Calculated properties

Q: What does DFT-HSE06 give for orthorhombic zinc metatitanate (#62)?
A: The Debye characteristic temperature from elastic data is 688.1 K.

Task: estimate the DFT-PBEsol result for tetragonal Ru2NiAl (#123).
Answer: Debye characteristic temperature from elastic data 509.6 K

Task: estimate the SevenNet-l3i5 (machine-learned potential) result for hexagonal CaYSe2 (#194).
Answer: Debye characteristic temperature from elastic data 256.9 K

Task: estimate the DFT-HSE06 result for Al (Fm-3m).
Answer: Debye characteristic temperature from elastic data 383.8 K
As measured, Al (Fm-3m) has a Debye temperature of 428 K (fcc).